First-principles data

1. a free-standing (110) film of 6 cation layers cut from rutile (P42/mnm) TiO2, 2×1 cell, bare, doped with 1 Ta for Ti and 1 N for O per 38 Å² cell, dopants in the outermost cation layer: LDA on r2SCAN+rVV10 geometries (remark: not checked against measurements) solution energy (taking up monoclinic TaON and giving off rutile TiO2) 0.251 eV per Ta, change in vacuum-level discontinuity on dopant incorporation (surface near the dopants minus remote surface) -0.25 eV